Calculated properties

In-Ga-Zn oxide (amorphous, 2:1:3 metal atomic ratio), O atom (bonded to 2 In, 1 Ga and 1 Zn; 3.47 Å from the defect) at an O vacancy with two H 3.6 and 3.9 Å away (charge +2; as one H on metal and a hydroxyl; the missing O was bonded to 1 In and 3 Zn; the metals nearest to the vacant site are Zn at 1.7 Å, Zn at 2.2 Å, Zn at 2.2 Å, In at 2.5 Å and Zn at 3.0 Å); DFT (r2SCAN) (remark: such values missed their lab check; a learned potential made the glass); electric quadrupole coupling constant C_Q of the O-17 nucleus -2.71 MHz; quadrupolar asymmetry parameter ηQ 0.87
In-Ga-Zn oxide (amorphous, 4:1:1 metal atomic ratio), O atom (bonded to 2 In and 1 Ga; 2.96 Å from the defect) at interstitial H (charge +1; as a hydroxyl; nearest metals Zn at 2.4 Å, Ga at 2.5 Å, In at 2.6 Å, In at 2.8 Å and In at 2.9 Å); LAK on r2SCAN geometries (remark: such values missed their lab check; a learned potential made the glass); electric quadrupole coupling constant C_Q of the O-17 nucleus 5.45 MHz
a-InGaZnO4 obtained at a quenching rate of 3 K ps⁻¹, O atom (bonded to 2 Ga and 2 Zn; 2.75 Å from the defect) at an O vacancy (charge +2; the missing O was bonded to 1 Ga and 2 Zn; nearest metals Zn at 2.1 Å, Ga at 2.1 Å, Zn at 2.9 Å, In at 2.9 Å and Ga at 3.1 Å); LAK on r2SCAN geometries (remark: such values missed their lab check; a learned potential made the glass; includes a lasting rearrangement of the glass); electric quadrupole coupling constant C_Q of the O-17 nucleus -2.32 MHz
amorphous In-Ga-Zn oxide (In:Ga:Zn = 1:3:2), O atom (bonded to 1 In, 1 Ga and 1 Zn at 1.85 to 2.05 Å), defect-free, quenched sample 8; DFT (r2SCAN) (remark: such values missed their lab check; a learned potential made the glass); electric quadrupole coupling constant C_Q of the O-17 nucleus 4.97 MHz; quadrupolar asymmetry parameter ηQ 0.57
a-InGaO (In:Ga = 2:1), O atom (bonded to 2 In and 1 Ga; 3.49 Å from the defect) at an O vacancy (charge 0; the missing O was bonded to 4 In; nearest metals In at 1.8 Å, In at 2.1 Å, In at 2.3 Å, In at 2.7 Å and Ga at 3.7 Å); DFT (r2SCAN) (remark: such values missed their lab check; a learned potential made the glass); electric quadrupole coupling constant C_Q of the O-17 nucleus 3.39 MHz; quadrupolar asymmetry parameter ηQ 0.73
a-GaZnO (Ga:Zn = 1:5), O atom (bonded to 2 Ga and 2 Zn at 1.84 to 2.48 Å), non-defective cell, melt-quench realization 3; DFT (r2SCAN) (remark: such values missed their lab check; a learned potential made the glass; the sign means little, as η is near 1); electric quadrupole coupling constant C_Q of the O-17 nucleus 4.00 MHz; quadrupolar asymmetry parameter ηQ 0.94
In-Ga-Zn oxide (amorphous, 1:1:2 metal atomic ratio), O atom (bonded to 1 In, 1 Ga and 1 Zn; to 1 In, 1 Ga and 2 Zn without the defect; 3.60 Å from the defect) at an O vacancy (charge +2; the missing O was bonded to 1 Ga and 3 Zn; nearest metals Zn at 1.7 Å, Zn at 2.4 Å, Ga at 2.4 Å, Zn at 3.0 Å and Ga at 3.3 Å); HSE06 on r2SCAN geometries (remark: such values missed their lab check; a learned potential made the glass; includes a lasting rearrangement of the glass); electric quadrupole coupling constant C_Q of the O-17 nucleus 5.94 MHz
amorphous form of Ga2O3, O atom (bonded to 3 Ga; 2.47 Å from the defect) at interstitial H (charge +1; as a hydroxyl; nearest metals Ga at 2.5 Å, Ga at 2.5 Å, Ga at 2.7 Å, Ga at 2.9 Å and Ga at 3.1 Å); LAK on r2SCAN geometries (remark: such values missed their lab check; a learned potential made the glass); electric quadrupole coupling constant C_Q of the O-17 nucleus 5.47 MHz
In-Ga-Zn oxide (amorphous, 1:2:1 metal atomic ratio), O atom (bonded to 1 In, 1 Ga and 1 Zn; 3.05 Å from the defect) at an O vacancy (charge +2; the missing O was bonded to 1 In and 2 Ga; nearest metals Ga at 2.0 Å, In at 2.4 Å, Ga at 3.0 Å, Ga at 3.1 Å and Ga at 3.2 Å); DFT (r2SCAN) (remark: such values missed their lab check; a learned potential made the glass); electric quadrupole coupling constant C_Q of the O-17 nucleus 5.36 MHz; quadrupolar asymmetry parameter ηQ 0.21
a-InGaO (In:Ga = 1:5), O atom (bonded to 1 In and 2 Ga; 2.94 Å from the defect) at an O vacancy holding one H (charge -1; as H on metal; the missing O was bonded to 1 In and 2 Ga; nearest metals Ga at 1.6 Å, In at 1.7 Å, Ga at 2.2 Å, Ga at 3.3 Å and In at 3.4 Å); DFT (r2SCAN) (remark: such values missed their lab check; a learned potential made the glass; metals trap two of the electrons, and in HSE06 such forms are almost never as stable as charge +1; includes a lasting rearrangement of the glass); electric quadrupole coupling constant C_Q of the O-17 nucleus 4.69 MHz; quadrupolar asymmetry parameter ηQ 0.38
a-InZnO (In:Zn = 2:1), O atom (bonded to 3 In and 1 Zn; 3.08 Å from the defect) at an O vacancy holding two H (charge +2; as one H on metal and a hydroxyl; the missing O was bonded to 1 In and 2 Zn; nearest metals Zn at 1.7 Å, In at 2.1 Å, Zn at 2.5 Å, In at 3.4 Å and In at 3.5 Å); LAK on r2SCAN geometries (remark: such values missed their lab check; a learned potential made the glass; the sign means little, as η is near 1); electric quadrupole coupling constant C_Q of the O-17 nucleus 2.55 MHz
amorphous In-Zn oxide (In:Zn = 5:1), O atom (bonded to 3 In and 1 Zn; 3.86 Å from the defect) at an O vacancy (charge +2; the missing O was bonded to 3 In; nearest metals In at 1.9 Å, In at 2.0 Å, In at 2.2 Å, In at 3.7 Å and In at 3.9 Å); HSE06 on r2SCAN geometries (remark: such values missed their lab check; a learned potential made the glass); electric quadrupole coupling constant C_Q of the O-17 nucleus -3.25 MHz
In-Ga-Zn oxide (amorphous, 2:3:1 metal atomic ratio), O atom (bonded to 3 In and 1 Zn; 2.61 Å from the defect) at an O vacancy holding one H (charge +1; as H on metal; the missing O was bonded to 3 In and 1 Ga; nearest metals In at 2.3 Å, In at 2.4 Å, Ga at 2.4 Å, In at 2.5 Å and Ga at 2.8 Å); DFT (r2SCAN) (remark: such values missed their lab check; a learned potential made the glass); electric quadrupole coupling constant C_Q of the O-17 nucleus -3.26 MHz; quadrupolar asymmetry parameter ηQ 0.36
a-InZnO (In:Zn = 1:5), O atom (bonded to 1 In and 3 Zn; 3.69 Å from the defect) at two interstitial H from a split H2 (charge 0; as one H on metal and a hydroxyl; the metals nearest to either H are Zn at 1.6 Å, Zn at 2.4 Å, Zn at 2.5 Å, In at 2.6 Å and In at 2.7 Å); LAK on r2SCAN geometries (remark: such values missed their lab check; a learned potential made the glass; includes a lasting rearrangement of the glass); electric quadrupole coupling constant C_Q of the O-17 nucleus 3.98 MHz
amorphous Ga-Zn oxide (Ga:Zn = 5:1), O atom (bonded to 2 Ga and 1 Zn; 3.47 Å from the defect) at interstitial H (charge +1; as a hydroxyl; nearest metals Ga at 2.4 Å, Ga at 2.4 Å, Ga at 2.6 Å, Zn at 2.7 Å and Zn at 3.1 Å); DFT (r2SCAN) (remark: such values missed their lab check; a learned potential made the glass); electric quadrupole coupling constant C_Q of the O-17 nucleus 5.21 MHz; quadrupolar asymmetry parameter ηQ 0.70
amorphous form of In2O3, O atom (neighbours In at 2.06 Å (which has 4 O), In at 2.09 Å (5 O), In at 2.10 Å (6 O); 2.94 Å from the defect) at an O vacancy with one H 2.6 Å away (charge -1; as H on metal; the missing O was bonded to 4 In; the metals nearest to the vacant site are In at 1.8 Å, In at 2.1 Å, In at 2.3 Å, In at 3.0 Å and In at 3.9 Å); DFT (r2SCAN) (remark: such values missed their lab check; a learned potential made the glass; it may ionize in a larger cell; metals trap two of the electrons, and in HSE06 such forms are almost never as stable as charge +1; the sign means little, as η is near 1); electric quadrupole coupling constant C_Q of the O-17 nucleus 4.48 MHz; quadrupolar asymmetry parameter ηQ 0.98